When the reaction N-AlMe2* + H → N-AlMe* + CH4 (ligand's removal by a hydrogen atom; following N-H* + AlMe3 → N-AlMe2* + CH4; the grafted Al is bonded to one N and one NH2 of the surface) on AlN(10-10), with one NH2 on each top Al and one H on each top N (0.93 nm² cell) is calculated with HSE06-D3(BJ)//r2SCAN+rVV10 (remark: not checked against measurements), the activation barrier (from the adsorbed state) is 0.89 eV, the transition-state energy (relative to the separated reactants) is 0.76 eV and the reverse barrier (from the adsorbed products) is 2.11 eV.
We ran ωB97M-V//r2SCAN+rVV10 on the reaction OH* + EtSH → SEt* + H2O (surface group's replacement) on hydroxylated (0001) surface of α-Al2O3 with a bridging OH density of 15.3 nm⁻² (1.37 nm² surface cell) (remark: not checked against measurements; a lower path may exist; the product isn't quite the equation's) and found that its activation barrier (from the adsorbed state) is 2.75 eV, its transition-state energy (relative to the separated reactants) is 2.27 eV, its reverse barrier (from the adsorbed products) is 0.68 eV and its overall barrier (largest rise from any state to a later one, desorption included) is 3.02 eV.
We ran HSE06-D3(BJ)//r2SCAN+rVV10 on the reaction SiCl2(g) + H* → SiHCl2* (insertion in a surface bond) at a surface Ge atom next to Si on H-passivated Si(001)-(2×1) (2.36 nm² surface cell) (remark: not checked against measurements) and found that its activation barrier (from the adsorbed state) is 0.64 eV, its transition-state energy (relative to the separated reactants) is -0.15 eV, its reverse barrier is 2.16 eV and its overall barrier (largest rise from any state to a later one) is 0.64 eV.
We ran rev-vdW-DF2//r2SCAN+rVV10 on the reaction H* + H* → H2(g) (recombinative desorption) at neighbouring atoms of two dimers in one row (Si-H and Si-H) on otherwise clean Si(001)-2×1, with one P atom in the nearest like top site that isn't bonded to the site (2.36 nm² cell) (remark: r2SCAN+rVV10 missed its lab check on barriers; a bare dimer is flat rather than buckled in some state; its electronic state is in doubt) and found that its activation barrier is 2.03 eV and its reverse barrier (from the adsorbed products) is 0.07 eV.
We ran RPBE//r2SCAN+rVV10 on the reaction Hf(NMe2)4 → Hf(NMe2)3* + NMe2* (Hf(NMe2)4 = tetrakis(dimethylamido)hafnium) on bare Ru(0001) (1.01 nm² cell) (remark: r2SCAN+rVV10 missed its lab check on barriers; crowded by its periodic images) and found that its activation barrier (from the adsorbed state) is 0.65 eV and its transition-state energy (relative to the separated reactants) is 1.00 eV.
When the reaction O-WCl4* + SiH4 → O-WHCl3* + SiH3Cl (ligand swap with a co-reactant; following O-H* + WCl5 → O-WCl4* + HCl; the grafted W is bonded to one O and one OH of the surface) on α-cristobalite SiO2(101) with 4.9 single silanols per nm² (1.63 nm² cell) is calculated with HSE06-D3(BJ)//r2SCAN+rVV10 with a ωB97M-V cluster correction (remark: not checked against measurements), the activation barrier (from the adsorbed state) is 0.86 eV, the transition-state energy (relative to the separated reactants) is 0.51 eV, the reverse barrier (from the adsorbed products) is 0.82 eV and the overall barrier (largest rise from any state to a later one, desorption included) is 0.86 eV.
When the reaction SiHCl3(g) → SiHCl2* + Cl* (dissociative adsorption) at the two atoms of one dimer (bare Si and bare Si) on hydrogen-covered Si(001)-(2×1) surface, apart from the reaction site, with one antimony atom directly underneath that site (2.36 nm² surface cell) is calculated with RPBE//r2SCAN+rVV10 (remark: r2SCAN+rVV10 missed its lab check on barriers; a lower path may exist), the activation barrier (from the adsorbed state) is 0.34 eV, the transition-state energy (relative to the separated reactants) is 0.60 eV, the reverse barrier is 1.30 eV and the overall barrier (largest rise from any state to a later one) is 0.60 eV.
We ran HSE06-D3(BJ)//r2SCAN+rVV10 with a CCSD(T) cluster correction on the etch step (*Si)SiF3 + H2O(g) → *SiH + SiF3(OH)(g) (H2O breaking the last Si-Si back bond; once the site has reacted with 2 F2) on Si(100)-(2×1), with one F on each dimer atom (1.18 nm² cell) (remark: r2SCAN+rVV10 missed its lab check on barriers; a higher saddle may lie on the way; the saddle covers only a later part of the step) and found that its activation barrier (from the adsorbed state) is 0.68 eV, its transition-state energy (relative to the separated reactants) is 0.37 eV and its overall barrier (largest rise from any state to a later one, desorption included) is 0.68 eV.
We ran ωB97M-V//r2SCAN+rVV10 on the reaction O-H* + SiH4 → O-SiH3* + H2 on a-HfO2 with an OH site density of 6.7 sites/nm² (1.19 nm² supercell) (remark: r2SCAN+rVV10 missed its lab check on barriers; one patch of a glass that a learned potential made) and found that its activation barrier (from the adsorbed state) is 0.98 eV and its transition-state energy (relative to the separated reactants) is 0.53 eV.
We ran optB88-vdW//r2SCAN+rVV10 on the reaction benzotriazole → C6H4N3* + H* (by N-H scission, opening one of the surface's Si-N bonds) on a-Si3N4 slab terminated by NH2 (4.3 nm⁻²) and NH (4.3 nm⁻²) (1.16 nm² supercell) (remark: r2SCAN+rVV10 missed its lab check on barriers; its edge-sharing tetrahedra may be unusually reactive; one patch of a glass that a learned potential made; the slab has a lower form) and found that its activation barrier (from the adsorbed state) is 0.50 eV and its transition-state energy (relative to the separated reactants) is -0.70 eV.
We ran rev-vdW-DF2 on r2SCAN+rVV10 geometries on the reaction Ti-O + H2O → Ti-OH + H-O of one molecule with one Ti-O bond in amorphous SrTiO3 (at one 1.78 Å bond picked as typical, with the attacked Ti bonded to 4 O, and the leaving O to 1 Ti and 3 Sr at angles of 99°, 108° and 133° to the bond) (remark: barely checked against measurements; a learned potential made the glass; other bonds change too; probably about 0.2 eV too low, to judge by coupled cluster on molecules; the search is unsure in glasses with a metal; includes the molecule's move from another atom, where it may react more easily; the attacked bond doesn't fully break) and found that its activation barrier (from the molecule's lowest state beside the bond) is 1.21 eV.
We ran rev-vdW-DF2//r2SCAN+rVV10 on the reaction Ru(dmbd)(CO)3 → Ru(dmbd)(CO)2* + CO* (Ru(dmbd)(CO)3 = tricarbonyl(2,3-dimethylbutadiene)ruthenium) on bare Co(0001) slab (0.84 nm² supercell) (remark: r2SCAN+rVV10 missed its lab check on barriers) and found that its activation barrier (from the adsorbed state) is 0.09 eV and its transition-state energy (relative to the separated reactants) is -2.46 eV.
We ran HSE06-D3(BJ)//r2SCAN+rVV10 on the reaction C5H7O2* + H* → Hacac at a full inhibitor layer of acetylacetone (enol) (bound by Hacac + OH* → C5H7O2* + H2O; 3.0 per nm²) on hydroxylated m-ZrO2(-111) with 4.5 bridging OH/nm² (1.33 nm² supercell) (remark: r2SCAN+rVV10 missed its lab check on layers' densities and losses; a higher saddle may lie on the way; from a constrained structure, not a true saddle) and found that its activation barrier is 2.74 eV.
We ran rev-vdW-DF2//r2SCAN+rVV10 on the reaction GeH4(g) + H* → GeH3* + H2(g) (exchange with a surface group; the molecule's Ge atom gives one of its own H atoms to the leaving group, and takes the surface's) at a surface Si atom on Si(001)-2x1:H containing one C atom in the subsurface position right below the reaction site (2.36 nm² surface cell) (remark: not checked against measurements) and found that its activation barrier (from the adsorbed state) is 1.95 eV, its transition-state energy (relative to the separated reactants) is 1.74 eV, its reverse barrier (from the adsorbed products) is 2.08 eV and its overall barrier (largest rise from any state to a later one, desorption included) is 1.95 eV.
When the reaction Ga-O + H2O → Ga-OH + H-O of one molecule with one Ga-O bond in amorphous-phase Ga2O3 (bond selected as typical, Ga–O distance 1.84 Å, first shell of 5 O for the attacked Ga and 3 Ga for the leaving O, Ga–O–Ga angles involving the bond 99°, 129°) is calculated with r2SCAN+rVV10 (remark: barely checked against measurements; a learned potential made the glass; other bonds change too; probably about 0.2 eV too low, to judge by coupled cluster on molecules; the search is unsure in glasses with a metal; includes the molecule's move from another atom, where it may react more easily; the attacked bond doesn't fully break), the activation barrier (from the molecule's lowest state beside the bond) is 1.86 eV.
When the reaction [C4H9S]* + Hf(NMe2)4 → NMe2* + [C4H9S]Hf(NMe2)3 (Hf(NMe2)4 = tetrakis(dimethylamido)hafnium) at a full inhibitor layer of butanethiol (bound by BuSH → C4H9S* + ½ H2; 5.6 per nm²) on clean TiN(100) (1.78 nm² supercell) is calculated with optB88-vdW//r2SCAN+rVV10 (remark: not checked against measurements; from a constrained structure, not a true saddle; its electronic state is in doubt; the reference layer relaxed to a lower form), the activation barrier (from the adsorbed state) is 7.11 eV.
We ran r2SCAN+rVV10 on the reaction Co(C5H5)(CO)* → Co(C5H5)* + CO* (further dissociation; following CoCp(CO)2 → Co(C5H5)(CO)* + CO*; the grafted Co is bonded to three Rh of the surface) on uncovered Rh(111) surface (0.99 nm² surface cell) (remark: not checked against measurements; r2SCAN+rVV10's magnetism here may be an artefact) and found that its activation barrier is 0.26 eV and its reverse barrier is 0.29 eV.
When the reaction InCH3(g) + H* → InH(CH3)* (insertion in a surface bond) at a surface Ga atom on H/GaN(0001) (75% H coverage of the top-layer atoms, lateral cell area 1.05 nm²) is calculated with ωB97M-V//r2SCAN+rVV10 (remark: not checked against measurements), the activation barrier (from the adsorbed state) is 1.90 eV and the transition-state energy (relative to the separated reactants) is -0.31 eV.
We ran r2SCAN+rVV10 on the reaction AsH3(g) + Cl* → AsH2* + HCl(g) (exchange with a surface group; the two bonds swap partners) at a surface Ge atom on Cl-covered Ge(111) (1.25 nm² cell) (remark: not checked against measurements) and found that its activation barrier (from the adsorbed state) is 1.49 eV, its transition-state energy (relative to the separated reactants) is 1.39 eV, its reverse barrier (from the adsorbed products) is 1.63 eV and its overall barrier (largest rise from any state to a later one, desorption included) is 1.49 eV.
We ran rev-vdW-DF2//r2SCAN+rVV10 on the reaction Zn (adatom) + Ga (top layer) → Zn (top layer) + Ga (adatom) (an adatom's exchange into the top layer) on clean GaP (110) (1.25 nm² surface cell) (remark: not checked against measurements) and found that its activation barrier is 1.27 eV and its reverse barrier (from an intermediate) is 1.35 eV.
When the reaction SiMe2(nBu)(NMe2) → C8H20NSi* + H* (by C-H scission; SiMe2(nBu)(NMe2) = butyl(dimethylamino)dimethylsilane) on bare Mo(110) slab (1.12 nm² supercell) is calculated with RPBE//r2SCAN+rVV10 (remark: r2SCAN+rVV10 missed its lab check on barriers; crowded by its periodic images), the activation barrier (from the adsorbed state) is 0.61 eV and the transition-state energy (relative to the separated reactants) is 1.34 eV.
We ran ωB97M-V//r2SCAN+rVV10 on the etch step *TiCl + HCl(g) → *TiCl-Cl + H (on 1 O) (HCl splitting its H-Cl bond; once the site has reacted with 1 HCl) on bare anatase TiO2(101) (1.16 nm² surface cell) (remark: not checked against measurements; a higher saddle may lie on the way; the saddle covers only a later part of the step) and found that its activation barrier (from the adsorbed state) is 0.19 eV and its transition-state energy (relative to the separated reactants) is -0.45 eV.
When the reaction CoCp(CO)2 → C7H4CoO2* + H* (by C-H scission; CoCp(CO)2 = dicarbonyl(cyclopentadienyl)cobalt) on bare W(110) slab (1.13 nm² supercell) is calculated with RPBE//r2SCAN+rVV10 (remark: r2SCAN+rVV10 missed its lab check on barriers; the adsorbed molecule has a nearly broken bond), the activation barrier (from the adsorbed state) is 0.76 eV.
When the reaction Si-O + H2O → Si-OH + H-O of one molecule with one Si-O bond in amorphous-phase La2Si2O7 (site-averaged over 3 representative bonds) is calculated with rev-vdW-DF2 on r2SCAN+rVV10 geometries (remark: barely checked against measurements; a learned potential made the glass; probably about 0.2 eV too low, to judge by coupled cluster on molecules; the search is unsure in glasses with a metal; at some sites the attacked bond doesn't fully break; a higher saddle may lie on the way; at some sites a higher saddle may lie on the way; at some sites it includes the molecule's move from another atom, where it may react more easily), the activation barrier (from the molecule's lowest state beside the bond) is 1.23 eV.
We ran r2SCAN+rVV10 on the reaction Si-O + HF → Si-F + H-O of one molecule with one Si-O bond in p-OSG (SiCOH) with 2 CH3 per 3 Si (cell composition Si27C18O45H54) (reaction at the bond whose TS lies lowest of those examined) (remark: barely checked against measurements; the glass is a bond-switching model; probably about 0.2 eV too low, to judge by coupled cluster on molecules) and found that its activation barrier (from the molecule's lowest state beside the bond) is 1.10 eV.
When the reaction O-Hf(C5H5)(NMe2)2* + H2O → O-Hf(C5H5)(NMe2)(OH)* + HNMe2 (co-reactant's ligand exchange; following O-H* + HfCp(NMe2)3 → O-Hf(C5H5)(NMe2)2* + HNMe2; the grafted Hf is bonded to one O of the surface) on amorphous Ta2O5 with 4.7 OH per nm² (1.27 nm² cell) is calculated with HSE06-D3(BJ)//r2SCAN+rVV10 (remark: r2SCAN+rVV10 missed its lab check on barriers; a higher saddle may lie on the way; a lower path may exist; one patch of a glass that a learned potential made; the barrier may be largely the molecule's release from another site), the activation barrier (from the adsorbed state) is 0.59 eV and the transition-state energy (relative to the separated reactants) is -0.11 eV.
When the etch step *In + *OH + HF(g) → *In-F + H2O(g) (HF turning OH into H2O, with its F going to In; once the site has reacted with 1 HF) on bare a-InGaZnO4 (1.16 nm² surface cell) is calculated with r2SCAN+rVV10 (remark: not checked against measurements; one patch of a glass that a learned potential made), the activation barrier (from the adsorbed state) is 0.24 eV, the transition-state energy (relative to the separated reactants) is -0.26 eV, the reverse barrier (from the adsorbed products) is 0.15 eV and the overall barrier (largest rise from any state to a later one, desorption included) is 0.45 eV.
When the etch step HF(g) → F (on 1 W) + H (on 1 O) (HF splitting its H-F bond, starting over W and O) on bare monoclinic WO3(001) (1.08 nm² cell) is calculated with ωB97M-V//r2SCAN+rVV10 (remark: not checked against measurements), the activation barrier (from the adsorbed state) is 0.58 eV, the transition-state energy (relative to the separated reactants) is -0.15 eV and the reverse barrier is 0.40 eV.
When the reaction N-H* + SiHCl3 → N-SiHCl2* + HCl on amorphous Si2N2O with surface coverages of 1.7 nm⁻² for NH2, 3.4 nm⁻² for OH and 3.4 nm⁻² for NH (1.18 nm² supercell) is calculated with HSE06-D3(BJ)//r2SCAN+rVV10 (remark: r2SCAN+rVV10 missed its lab check on barriers; includes a surface proton's move; its edge-sharing tetrahedra may be unusually reactive; one patch of a glass that a learned potential made; the slab has a lower form), the activation barrier (from the adsorbed state) is 0.57 eV.
When the reaction Si-N + H2O → Si-OH + H-N of one molecule with one Si-N bond in Si44N62H26 model of a-SiN:H with 20% hydrogen content (bond selected as typical, Si–N distance 1.8 Å, first shell of 4 N for the attacked Si and 3 Si for the leaving N, Si–N–Si angles involving the bond 113°, 140°) is calculated with PBE0-D3(BJ) on r2SCAN+rVV10 geometries (remark: barely checked against measurements; the glass is a bond-switching model; probably about 0.2 eV too low, to judge by coupled cluster on molecules; the attacked bond doesn't fully break), the activation barrier (from the molecule's lowest state beside the bond) is 2.23 eV.
We ran r2SCAN+rVV10 on the ligand transfer F* + BCl3 → Cl* + BFCl2, which hands Cl to the added Hf atom (originally bonded to 6 F) on HfF4(100) with one added HfF4 unit (1.52 nm² cell) (remark: this method missed its lab check on barriers; a higher saddle may lie on the way) and found that its activation barrier (from the adsorbed state) is 0.58 eV, its transition-state energy (relative to the separated reactants) is -0.38 eV, its reverse barrier (from the adsorbed products) is 0.30 eV and its overall barrier (largest rise from any state to a later one, desorption included) is 0.61 eV.